DFT results

formula, symmetry, case, method, remark, result, measured
Au3NbTe4, #215, "Se_Te, sublattice concentration 1/16", DSH, -, computed widest gap in the density of states around E_F 1.699 eV; computed energy gap between occupied and unoccupied states 1.699 eV, -
GaAl6P4As3, #160, "neutral Al_As (site 1 of 3), simulation box of 42 atoms", DFT (LDA), -, computed widest gap in the density of states around E_F 0.215 eV; computed energy gap between occupied and unoccupied states 0.000 eV, -
chalcopyrite ZnSiP2, -, "Ru_Zn, 6.25% Ru substitution", DD-RSH-CAM, doubtful, computed widest gap in the density of states around E_F 0.999 eV, "undoped ZnSiP2 (I-42d): band gap = 2.08 eV (300 K, pseudodirect, reflectance spectra)"
Zr2Sn2S3Se5, P3m1, -, DFT-HSE06, -, computed widest gap in the density of states around E_F 0.979 eV; computed energy gap between occupied and unoccupied states 0.979 eV, -